DFT results

| crystal | symmetry | system | theory | result |
|---|---|---|---|---|
| cubic Sr2ScAuO6 | No. 225 | - | r2SCAN meta-GGA | lowest optical phonon frequency at Γ (imaginary shown as negative) -142.8 cm⁻¹; direction-averaged optical dielectric constant 5.374; directionally averaged long-wavelength refractive index 2.318; optical birefringence (extraordinary minus ordinary) 0.000 |
| cubic ordered Hf0.5Zr0.5Re2 | No. 216 | - | PET-OMat-S (machine-learned potential) | lowest optical phonon frequency at Γ (imaginary shown as negative) 99.19 cm⁻¹ |
| HfNb3C4 | Pm-3m | - | DFT (PBEsol) | lowest optical phonon frequency at Γ (imaginary shown as negative) 185.2 cm⁻¹ |
| Lu2Al2GaN5 | R-3m | -3.6% uniaxial strain along [1-100], other dimensions held | DFT (PBEsol) | lowest optical phonon frequency at Γ (imaginary shown as negative) 60.33 cm⁻¹; direction-averaged optical dielectric constant 8.099; directionally averaged long-wavelength refractive index 2.846 |
| tetragonal Rb2Mg2PBi | No. 99 | - | DFT (PBEsol) | lowest optical phonon frequency at Γ (imaginary shown as negative) 58.56 cm⁻¹ |
| Ga4Al3Sb4As3 | R3m | - | MACE-MPA-0 (machine-learned potential) | lowest optical phonon frequency at Γ (imaginary shown as negative) 26.91 cm⁻¹ |
| monoclinic BeMg3SeTe3 | No. 8 | - | r2SCAN meta-GGA | lowest optical phonon frequency at Γ (imaginary shown as negative) 42.03 cm⁻¹; direction-averaged optical dielectric constant 5.301; directionally averaged long-wavelength refractive index 2.302 |
| rhombohedral GaSF | No. 160 | external pressure of 6 GPa | rVV10 | lowest optical phonon frequency at Γ (imaginary shown as negative) 120.8 cm⁻¹ |
| monoclinic Zr5V | No. 12 | - | r2SCAN meta-GGA | lowest optical phonon frequency at Γ (imaginary shown as negative) -80.90 cm⁻¹ |
| SrCoO6I | P312 | - | SevenNet-l3i5 (machine-learned potential) | lowest optical phonon frequency at Γ (imaginary shown as negative) 101.2 cm⁻¹ |
| rhombohedral Au2SnGeBr6 | No. 148 | - | MACE-MPA-0+D3(BJ) (machine-learned potential) | lowest optical phonon frequency at Γ (imaginary shown as negative) 17.80 cm⁻¹ |
| tetragonal Mg4RhCu | No. 97 | - | DFT (PBEsol) | lowest optical phonon frequency at Γ (imaginary shown as negative) 105.8 cm⁻¹ |
| rhombohedral Cs3Rb2AuSb2 | No. 166 | - | DFT (PBEsol) | lowest optical phonon frequency at Γ (imaginary shown as negative) 31.84 cm⁻¹; direction-averaged optical dielectric constant 7.372; directionally averaged long-wavelength refractive index 2.715 |
| RuRh2 | Immm | - | DFT (PBEsol) | lowest optical phonon frequency at Γ (imaginary shown as negative) 159.8 cm⁻¹; electron-phonon coupling parameter 0.394; electron mean free path (EMFP) at 300 K 8.050 nm |
| trigonal NaSrScF6 | No. 149 | - | HSE06 hybrid DFT | lowest optical phonon frequency at Γ (imaginary shown as negative) 82.45 cm⁻¹ |
| LaRhGe3 | I4mm | - | DFT (PBEsol) | lowest optical phonon frequency at Γ (imaginary shown as negative) 103.0 cm⁻¹ |
| cubic Cs2NaHgF6 | No. 225 | external pressure of 4 GPa | r2SCAN meta-GGA | lowest optical phonon frequency at Γ (imaginary shown as negative) 76.12 cm⁻¹ |
| trigonal ZrWSeTe3 | No. 156 | - | r2SCAN+rVV10 | lowest optical phonon frequency at Γ (imaginary shown as negative) 19.51 cm⁻¹ |
| tetragonal WMoSn | No. 139 | external pressure of 4.5 GPa | r2SCAN meta-GGA | lowest optical phonon frequency at Γ (imaginary shown as negative) 66.88 cm⁻¹ |
| Ga2Al2P3Sb | R3m | +4.5% shear strain between [0001] and [1-100] | r2SCAN meta-GGA | lowest optical phonon frequency at Γ (imaginary shown as negative) 50.34 cm⁻¹ |
| AgScS2 | P-4m2 | - | BEEF-vdW | lowest optical phonon frequency at Γ (imaginary shown as negative) 44.63 cm⁻¹ |
| tetragonal Sc4RhIn | No. 123 | - | DFT (PBEsol) | lowest optical phonon frequency at Γ (imaginary shown as negative) 73.06 cm⁻¹ |
| tetragonal RhSn2 | No. 140 | under biaxial strain of +2% in the (001) plane | MACE-MPA-0 (machine-learned potential) | lowest optical phonon frequency at Γ (imaginary shown as negative) 74.88 cm⁻¹ |
| hexagonal LaPtSn | No. 187 | - | PET-MAD-S 1.6 (machine-learned potential) | lowest optical phonon frequency at Γ (imaginary shown as negative) 50.56 cm⁻¹ |
| tetragonal BSb | No. 136 | - | optB88-vdW | lowest optical phonon frequency at Γ (imaginary shown as negative) 29.18 cm⁻¹ |
| orthorhombic ordered Ga0.75Al0.25Sb | No. 38 | +2.4% uniaxial deformation along [001] | DFT (PBEsol) | lowest optical phonon frequency at Γ (imaginary shown as negative) 40.33 cm⁻¹ |
| K2PtO2 | Cmc21 | - | r2SCAN meta-GGA | lowest optical phonon frequency at Γ (imaginary shown as negative) 18.23 cm⁻¹; direction-averaged optical dielectric constant 3.930; directionally averaged long-wavelength refractive index 1.982 |
| cubic ordered Mg0.75Zn0.25O | No. 215 | external pressure of 4 GPa | DFT (PBEsol) | lowest optical phonon frequency at Γ (imaginary shown as negative) 175.1 cm⁻¹; mean phonon thermal conductivity κph at a temperature of 300 K 38.54 W/(m K); isotropic average of the lattice thermal conductivity tensor at 300 K in the absence of isotopic disorder 41.77 W/(m K) |
| tetragonal Ba2Sb | No. 139 | uniaxial strain ∥ [110]: -1.5%, transverse dimensions constant | DFT (PBEsol) | lowest optical phonon frequency at Γ (imaginary shown as negative) 14.42 cm⁻¹ |
| rhombohedral Ga5PAs3Sb | No. 160 | - | PET-OMat-S+D3(BJ) (machine-learned potential) | lowest optical phonon frequency at Γ (imaginary shown as negative) 36.80 cm⁻¹ |
| rhombohedral MgZn2In2O6 | No. 160 | - | MACE-MPA-0 (machine-learned potential) | lowest optical phonon frequency at Γ (imaginary shown as negative) 54.01 cm⁻¹ |
| orthorhombic ordered Hf0.5Zr0.5O2 | No. 31 | -3% uniaxial deformation along [100] | DFT (PBEsol) | lowest optical phonon frequency at Γ (imaginary shown as negative) 98.67 cm⁻¹; direction-averaged optical dielectric constant 6.046; directionally averaged long-wavelength refractive index 2.459 |